Simulation summary

When CaInO2I in C2/m is calculated with HSE06, the frequency of the lowest Γ-point optical mode (negative values denote imaginary frequencies) is 47.11 1/cm. When FeNi7 in Fm-3m is calculated with MACE-MPA-0 (machine-learned potential), the formation energy from the elements is -0.03 eV atom⁻¹. We ran HISS+SOC on Na2CaHfTe4 in P2/m (-1.6% biaxial strain in the (001) plane) and found that its average volume per atom is 30.0 Å³/atom. We ran HSE06 on CsRb2PF6 in R3 and found that its formation energy from the elements is -2.54 eV atom⁻¹.